First-principles data

crystal & space group & case & method & remark & result \\
\hline
silicon-I & - & titanium at an interstitial site (Ti$_{i}$), in the lowest form on its migration path & PBEsol & the same calculation in r2SCAN missed its lab check & relaxation volume (charge +1, Fermi level at the valence band top) 6.5 Å³; relaxation volume (charge +1, Fermi level at the conduction band bottom) 3.5 Å³ \\
decomposition of surface-bound Al(C$_2$H$_5$)I$_2$ to surface-bound AlI$_2$ and C$_2$H$_5$ on aluminum-terminated Al$_3$Ta(110) & - & - & rev-vdW-DF2 & - & Al-C distance in the transition state (breaking bond) 3.77 Å; magnitude of the transition state's imaginary frequency (rigid slab) 65 cm-1; net Bader charge on the adsorbate in the transition state -1.26 e; zero-point correction to the forward barrier -0.04 eV \\
gas-phase dissociative electron attachment e⁻ + TeCl(OiPr) → TeCl + OiPr⁻ & - & - & ωB97M-V//ωB97X-D3(BJ) & not checked against measurements & thermochemical threshold energy at 0 K 0.52 eV \\
W & Im-3m & coherent twin boundary on (112), under 3% compressive strain along the plane's normal, counting the work against that constant stress & r²SCAN & not checked against measurements & fault energy 978 mJ/m² \\
180°-twisted HfS$_2$ bilayer with AbC AcB stacking & - & sites lettered from the bottom, anions in capitals, doped by two symmetric gates, carriers at 300 K, atoms held fixed & rev-vdW-DF2 with spin-orbit coupling & not checked against measurements & share of the carriers on layer 1 from the bottom with 3×10¹³ holes per cm² 0.54; share of the carriers on layer 2 from the bottom with 3×10¹³ holes per cm² 0.46; share of the carriers on layer 1 from the bottom with 1×10¹³ holes per cm² 0.58; share of the carriers on layer 2 from the bottom with 1×10¹³ holes per cm² 0.42; share of the carriers on layer 1 from the bottom with 0.3×10¹³ holes per cm² 0.65; share of the carriers on layer 2 from the bottom with 0.3×10¹³ holes per cm² 0.35 \\
pyridine adsorbed on bare β-Si3N4(0001) & - & coverage 0.67 per nm², intact & r2SCAN+rVV10 & not checked against measurements; the surface is metastable, as it has a lower form & adsorption energy (negative if bound) -4.90 eV \\
θ-alumina & C2/m & silicon–hydrogen complex (Si$_{Al}$–H$_{i}$), in its lowest form at each charge & HSE06 & the pair may not be bound; not checked against measurements & transition level above valence band (+2/0) 3.62 eV; pressure coefficient of the transition level's height above the valence band (+2/0) -1 meV/GPa; pressure coefficient of the transition level's depth below the conduction band (+2/0) 46 meV/GPa \\
a vacancy of W in amorphous Ta40W35Si25 & - & mean over sites & PBEsol on r2SCAN geometries & not checked against measurements; a learned potential made the glass; only 2 sites gave a value; sites were chosen for an easy hop of the host's atom & barrier for a neighbouring W atom to hop in 1.49 eV \\